DFT results

GGA-PBEsol run on Cu5AuAg2In6Sn2 (Fmm2) finished: enthalpy of mixing ΔH_mix from the Pmm2 end members Au3AgIn3Sn and Cu3AgIn3Sn = 8.334 meV atom⁻¹
r²SCAN run on V3MoMn4 (Pmmm) finished: DOS within ~0.4 eV of E_F = 0.625 states/eV per atom